Simulation summary

We ran transition-state theory on HSE06-D3(BJ)//r2SCAN+rVV10 on the reaction [C6H13S]* + MoCl5 → Cl* + [C6H13S]MoCl4 at a full inhibitor layer of hexanethiol (bound by HexSH + OH* → C6H13S* + H2O; 4.5 per nm²), less one molecule per cell, on amorphous Al2O3 surface bearing 7.2 OH groups per nm² (supercell area 1.11 nm², p_gas = 10 Pa) (remark: not checked against measurements; in the adsorbed product the ligand only bridges to the surface; one patch of a glass that a learned potential made; the separated products may be too high; the slab has a lower form; with estimated vibrations) and found that its Arrhenius desorption energy E_des of the gaseous product, T = 400 °C is 1.68 eV and its 400 °C desorption rate constant of the gaseous product, as log10(k/s⁻¹) is 8.9.